Simulation summary

## a-SiO₂ with a surface fluorine concentration of 4.1 at./nm², etch step (*O)SiF3 + ClF3(g) → *OClF2 + SiF4(g) (ClF3 breaking the last Si-O back bond; once the site has reacted with 1 HF), reacting Si initially has nearest neighbors F at 1.56, 1.57 and 1.57 Å and O at 1.61 Å and loses its bond to the one at 1.61 Å, 1.45 nm² cell
HSE06-D3(BJ)//r²SCAN+rVV10 with a ωB97M-V cluster correction results
remark: not checked against measurements; a better way to the gas may need less; one patch of a glass that a learned potential made; one site of one small amorphous model; other bonds change too; the surface is metastable, as it has a lower form
energy required to desorb the volatile reaction product: 0.37 eV